Simulation summary

Q: What does r²SCAN+rVV10 give for the band of the antisymmetric N-H stretch of weakly hydrogen-bonded NH2 bonded to Hf and Si (the higher in wavenumber of 2 such; one mode per cell) at the reacting site after the step N-HfCl2(NH2)* + NH3 → N-HfCl(NH2)2* + HCl (earlier: HfCl4 binds at N-H and loses Cl as HCl, then NH3 replaces the grafted group's Cl with NH2, releasing HCl) on β-Si3N4(0001) with surface densities of 6.0 nm⁻² for NH2 and 6.0 nm⁻² for NH (1.5 nm² cell) (remark: such values missed their lab check in r2SCAN+rVV10; the product may have lower forms; rough for a hydrogen-bonded group)?
A: The band position with Morse anharmonic correction is 3438 cm⁻¹.

Task: estimate the r²SCAN+rVV10 result for the band of the O-H stretch of hydrogen-bonded OH bonded to Si (one mode per cell) at the reacting site before the step Y-O-H* + HfCl4 → Y-O-HfCl3* + HCl (earlier: YCp3 binds at O-H and loses Cp as CpH, then H2O replaces the grafted group's Cp with OH, releasing CpH (twice)) on OH-terminated α-cristobalite SiO2(101) with 4.9 single Si-OH groups per nm² (1.6 nm² cell) (remark: such values missed their lab check in r2SCAN+rVV10; one OH had gained or lost an atom beforehand, which the equation doesn't show; noisy force constants; rough for a hydrogen-bonded group).
Answer: band position with Morse anharmonic correction 3466 cm⁻¹

Q: What does r²SCAN+rVV10 give for the band of the O-H stretch of hydrogen-bonded OH bonded to two Al (the lower in wavenumber of 2 such; one mode per cell) at the reacting site after the step O-H* + SiPh(OMe)3 → O-SiPh(OMe)2* + MeOH on hydroxylated α-Al2O3(0001), with 15.3 bridging OH per nm² (1.4 nm² cell) (remark: such values missed their lab check in r2SCAN+rVV10; the product may have lower forms; rough for a hydrogen-bonded group)?
A: The band position with Morse anharmonic correction is 3382 cm⁻¹.

Q: What does r²SCAN+rVV10 give for the band of the O-H stretch of hydrogen-bonded OH bonded to two Hf (the highest in wavenumber of 3 such; one mode per cell) at the reacting site after the step O-H* + TiCl4 → O-TiCl3* + HCl on hydroxylated monoclinic HfO2(-111), with 2.3 terminal OH and 2.3 bridging OH per nm² (1.3 nm² cell) (remark: such values missed their lab check in r2SCAN+rVV10; the product may have lower forms; rough for a hydrogen-bonded group)?
A: The band position with Morse anharmonic correction is 3375 cm⁻¹.